DFT results

AsGa, Mn replacing Ga (Mn_Ga), charge 0, spin 2, about C3v symmetry, nucleus: As with 4 Ga at 2.45 to 2.46 Å, 6.2 Å from the atom with the most spin, mean of 3 alike by r2SCAN on HSE06 geometries (remark: the isotropic part lacks core polarization; in a test radical the isotropic part was over 25% off the all-electron value) => ⁷⁵As isotropic hfcc 2.89 MHz, ⁷⁵As anisotropic HFCC (A∥ − A_iso)/2 -2.13 MHz